According to rev-vdW-DF2, the Mo(CO)2/Mo(110) adsorption system has a shortest adsorbate-surface Mo-Mo bond length of 2.44 angstrom, a shortest C–Mo bond length between adsorbate and surface of 2.12 angstrom, a shortest O–Mo bond length between adsorbate and surface of 2.08 angstrom, an intra-adsorbate Mo–C bond length of 2.10 angstrom and an intra-adsorbate C–O bond length of 1.31 angstrom. At the rev-vdW-DF2 level, adsorbed Mo(OH)Cl on β-phase Mo2N(001) with a mixed Mo–N termination shows a shortest adsorbate-surface Mo-Mo bond length of 2.29 angstrom, a shortest Cl–Mo bond length between adsorbate and surface of 2.52 angstrom, a shortest O–Mo bond length between adsorbate and surface of 2.15 angstrom, an intra-adsorbate Mo–Cl bond length of 2.38 angstrom, an intra-adsorbate Mo–O bond length of 2.04 angstrom and an intra-adsorbate O–H bond length of 0.98 angstrom.